DFT results

compound, space group, functional, largest phonon frequency in the Brillouin zone [cm^-1], highest zone-center longitudinal optical phonon frequency [cm^-1], phonon band center [cm^-1], T_D derived from the average phonon frequency [K], largest frequency gap in the phonon band structure [cm^-1], zero-point energy [meV atom⁻¹]
Mn2FeP3O12, C2/c, r²SCAN+U, 1272, 1272, 483, 926, 169, 89.7
NaLiSi2O5·2H2O, C2/c, r²SCAN, 3644, 3644, 793, 1520, 1809, 147.4
CaBa4F10, I4/m, r²SCAN, 365, 365, 192, 368, 21, 35.7
CdMgTe2, Pm, r²SCAN+rVV10, 295, 283, 128, 246, 43, 23.9